{"formula": "Cs2AgTlCl2F4", "sg": "I4/mmm", "xc": "PBEsol", "remark": "doubtful: the cell and its end members may not have kept one structure", "ΔE_mix vs. Fm-3m Cs2AgTlF6 and Fm-3m Cs2AgTlCl6 [meV per atom]": 38.89}